Calculated properties

Co4Mn5O10 [Cc], temperature: 300 by r2SCAN+U → share of the heat-carrying phonons' scattering that is by four-phonon collisions at 300 K by the Boltzmann equation in r2SCAN+U 10.6 %, free path beyond which half of the heat is carried at 300 K by the Boltzmann equation in r2SCAN+U 32.3 nm
NiO [Fm-3m], temperature: 300 by r2SCAN+U → share of the heat-carrying phonons' scattering that is by four-phonon collisions at 300 K by the Boltzmann equation in r2SCAN+U 9.3 %, free path beyond which half of the heat is carried at 300 K by the Boltzmann equation in r2SCAN+U 161.1 nm, rise in the lattice thermal conductivity in r2SCAN+U at 300 K with one isotope of each element 4.1 %